Calculated properties

According to optB88-vdW//r2SCAN+rVV10, the reaction Mn(EtCp)2 → Mn(EtCp)* + EtCp* (Mn(EtCp)2 = bis(ethylcyclopentadienyl)manganese) on Ru(0001) (clean surface) (slab cell with a surface area of 1.01 nm²) (remark: not checked against measurements; the gas's spin state is unsure) has a reaction energy (from the separated reactants to the adsorbed products) of -5.06 eV.

At the optB88-vdW//r2SCAN+rVV10 level, the reaction O-H* + Ru(tmm)(CO)3 → O-Ru(CO)3(tmm·H)* (Ru(tmm)(CO)3 = tricarbonyl(trimethylenemethane)ruthenium) at a full inhibitor layer of butanethiol (bound by BuSH + OH* → C4H9S* + H2O; 5.7 per nm²), less one molecule per cell, on wz-CoO(0001) with 5.7 bridging OH nm⁻², as a model of the native oxide on cobalt (slab cell with a surface area of 1.40 nm²) (remark: not checked against measurements; other bonds change too; this method nearly closes the oxide's gap) shows a reaction energy (from the separated reactants to the adsorbed products) of 1.02 eV.

According to optB88-vdW//r2SCAN+rVV10, the reaction [C2H5S]* + Mo(CO)6 → [C2H5S]Mo(CO)5* + CO at a full inhibitor layer of diethyl sulfide (bound by Et2S → C2H5S* + C2H5*; 2.6 per nm²) on Mo(110) (clean surface) (slab cell with a surface area of 1.54 nm²) (remark: not checked against measurements) has a reaction energy (from the separated reactants to the adsorbed products) of 0.19 eV and a reaction energy (from the separated reactants to the separated products) of 0.90 eV.

At the r2SCAN+rVV10 level, the reaction C7H5O2* + H* → PhCOOH at a full inhibitor layer of benzoic acid (bound by PhCOOH + OH* → C7H5O2* + H2O; 4.5 per nm²) on non-crystalline Al2O3 with 7.2 surface OH groups per square nanometer (slab cell with a surface area of 1.11 nm²) (remark: this method missed its lab check on layers' densities and losses; one patch of a glass that a learned potential made; the slab has a lower form) shows a reaction energy (to the adsorbed products) of 1.03 eV, a reaction energy (to the separated products) of 1.59 eV and a desorption energy of the gaseous product of 0.56 eV.